Calculated properties

At the SevenNet-l3i5 (machine-learned potential) level, TaPtCu4 (F-43m) shows a bulk modulus of 200 GPa.
At the DFT (r2SCAN) level, Ir2GaAl (P4/mmm) shows a bulk modulus of 251 GPa.
At the SevenNet-l3i5 (machine-learned potential) level, Ta3Cu2 (I4/mmm) shows a bulk modulus of 185 GPa.
According to DFT (PBEsol), Zr2Nb2CN3 (Cmmm) has a bulk modulus of 280 GPa.
According to SevenNet-l3i5 (machine-learned potential), WCoGe (P63mc) has a bulk modulus of 198 GPa.
According to PET-OMat-S (machine-learned potential), Ru3RhAl4 (Cmmm) has a bulk modulus of 194 GPa.
According to hybrid DFT (HSE06), Zr6CSb (R-3) has a bulk modulus of 117 GPa.
At the hybrid DFT (HSE06) level, MgRh2NiC (P4/mmm) shows a bulk modulus of 216 GPa.